First-principles data

Formula  Space group  Functional  Remark  Conductivity-to-relaxation-time ratio (undoped, a direction, 300 K) [×10¹⁸ per Ω m s]  Conductivity-to-relaxation-time ratio (undoped, a direction, 600 K) [×10¹⁸ per Ω m s]  Conductivity-to-relaxation-time ratio (undoped, a direction, 900 K) [×10¹⁸ per Ω m s]  σcc/τ at zero doping and T = 300 K [×10¹⁸ per Ω m s]  σcc/τ at zero doping and T = 600 K [×10¹⁸ per Ω m s]  σcc/τ at zero doping and T = 900 K [×10¹⁸ per Ω m s]
ordered Hg₀.₅Cd₀.₅Te  R3m  r²SCAN+SOC  The undoped crystal's own electrons and holes change the coefficient by 10 μV/K or more up to 10¹⁹ per cm³ at 300 K, up to 10¹⁹ at 600 K and up to 10²⁰ at 900 K, and the second set's often at heavier doping and lower temperature too. Those values, of which some even have their sign reversed, hang on the gap, and on giving electrons and holes the same relaxation time. r2SCAN can close a real gap. HSE06 gives these bands a gap of 0.32 eV  0.41  1.1  2.1  0.33  0.86  1.6